Calculated properties

With r2SCAN+rVV10, we obtain for amorphous As36Ge27Te37 (remark: a learned potential made the glass) a mass density ρ_m of 5.208 g/cm^3, a modulus of elasticity of 27.5 GPa, an average coordination number of 2.94, an average bond distance of 2.578 Å and a formation energy per atom (E_form) of 0.0815 eV/atom.

With r2SCAN+rVV10, we obtain for amorphous S-Ge-Te (15 at.% Ge and 15 at.% Te, balance S) (remark: a learned potential made the glass) a mass density ρ_m of 3.075 g/cm^3, a modulus of elasticity of 13.8 GPa, an average coordination number of 2.32, an average bond distance of 2.263 Å and a formation energy per atom (E_form) of -0.0633 eV/atom.

With r2SCAN, we obtain for amorphous W50Hf29Ni21 (remark: a learned potential made the glass) a mass density ρ_m of 15.54 g/cm^3, an average coordination number of 12.6, an average bond distance of 2.882 Å and a formation energy per atom (E_form) of 0.120 eV/atom.

Calculations on amorphous Ga57Zn43 oxide with r2SCAN+rVV10 (remark: a learned potential made the glass) yield a mass density ρ_m of 5.294 g/cm^3, a modulus of elasticity of 100 GPa, a mean cationic coordination number ⟨CN⟩ of 4.29, an average bond distance of 1.921 Å and a formation energy per atom (E_form) of -1.83 eV/atom.

Calculations on Fe-Si-Ta glass (16 at.% Si and 10 at.% Ta, balance Fe) with r2SCAN (remark: a learned potential made the glass) yield a mass density ρ_m of 8.496 g/cm^3, an average coordination number of 12.5, an average bond distance of 2.614 Å and a formation energy per atom (E_form) of -0.0321 eV/atom.

With r2SCAN+rVV10, we obtain for amorphous aluminum boron silicon oxide (B/(Al+B+Si) = 0.37, Si/(Al+B+Si) = 0.25) (remark: a learned potential made the glass) a mass density ρ_m of 2.388 g/cm^3, a modulus of elasticity of 64.5 GPa, a mean cationic coordination number ⟨CN⟩ of 3.75, an average bond distance of 1.621 Å and a formation energy per atom (E_form) of -2.85 eV/atom.

Calculations on amorphous Si62B38 oxynitride with 37% N with r2SCAN+rVV10 (remark: a learned potential made the glass) yield a mass density ρ_m of 2.321 g/cm^3, a modulus of elasticity of 93.8 GPa, a mean cationic coordination number ⟨CN⟩ of 3.58, an average bond distance of 1.592 Å and a formation energy per atom (E_form) of -2.04 eV/atom.

With r2SCAN+rVV10, we obtain for amorphous zinc zirconium indium oxide (Zr/(Zn+Zr+In) = 0.19, In/(Zn+Zr+In) = 0.12) (remark: a learned potential made the glass) a mass density ρ_m of 5.689 g/cm^3, a modulus of elasticity of 96.3 GPa, a mean cationic coordination number ⟨CN⟩ of 4.69, an average bond distance of 2.042 Å and a formation energy per atom (E_form) of -2.08 eV/atom.

With r2SCAN, we obtain for amorphous Fe62Co28B10 (remark: a learned potential made the glass) a mass density ρ_m of 7.837 g/cm^3, an average coordination number of 12.4, an average bond distance of 2.510 Å and a formation energy per atom (E_form) of 0.0458 eV/atom.

With r2SCAN+rVV10, we obtain for amorphous tantalum zirconium silicon oxide (Zr/(Ta+Zr+Si) = 0.23, Si/(Ta+Zr+Si) = 0.06) (remark: a learned potential made the glass) a mass density ρ_m of 6.843 g/cm^3, a modulus of elasticity of 96.4 GPa, a mean cationic coordination number ⟨CN⟩ of 5.78, an average bond distance of 1.992 Å and a formation energy per atom (E_form) of -3.15 eV/atom.

With r2SCAN+rVV10, we obtain for amorphous Te-Sb-Ge (29 at.% Sb and 18 at.% Ge, balance Te) (remark: a learned potential made the glass) a mass density ρ_m of 5.730 g/cm^3, a modulus of elasticity of 22.8 GPa, an average coordination number of 2.82, an average bond distance of 2.827 Å and a formation energy per atom (E_form) of 0.0301 eV/atom.

With r2SCAN+rVV10, we obtain for amorphous aluminum hafnium oxide (Al₀.₈₈Hf₀.₁₂O₁.₅₆) (remark: a learned potential made the glass) a mass density ρ_m of 4.166 g/cm^3, a modulus of elasticity of 163 GPa, a mean cationic coordination number ⟨CN⟩ of 4.81, an average bond distance of 1.856 Å and a formation energy per atom (E_form) of -3.29 eV/atom.

With r2SCAN+rVV10, we obtain for amorphous niobium silicon oxide (Si/(Nb+Si) = 0.39) (remark: a learned potential made the glass) a mass density ρ_m of 3.351 g/cm^3, a modulus of elasticity of 49.8 GPa, a mean cationic coordination number ⟨CN⟩ of 4.83, an average bond distance of 1.833 Å and a formation energy per atom (E_form) of -2.85 eV/atom.

Calculations on amorphous Si88B12 oxynitride with 42% N with r2SCAN+rVV10 (remark: a learned potential made the glass) yield a mass density ρ_m of 2.496 g/cm^3, a modulus of elasticity of 119 GPa, a mean cationic coordination number ⟨CN⟩ of 3.85, an average bond distance of 1.655 Å and a formation energy per atom (E_form) of -2.01 eV/atom.

With r2SCAN+rVV10, we obtain for amorphous zinc aluminum tin gallium oxide (Al/(Zn+Al+Sn+Ga) = 0.28, Sn/(Zn+Al+Sn+Ga) = 0.15, Ga/(Zn+Al+Sn+Ga) = 0.07) (remark: a learned potential made the glass) a mass density ρ_m of 5.051 g/cm^3, a modulus of elasticity of 113 GPa, a mean cationic coordination number ⟨CN⟩ of 4.57, an average bond distance of 1.947 Å and a formation energy per atom (E_form) of -2.12 eV/atom.

Calculations on Co-Fe-B-Ti glass (34 at.% Fe, 20 at.% B and 10 at.% Ti, balance Co) with r2SCAN (remark: a learned potential made the glass) yield a mass density ρ_m of 7.388 g/cm^3, an average coordination number of 12.1, an average bond distance of 2.469 Å and a formation energy per atom (E_form) of -0.0608 eV/atom.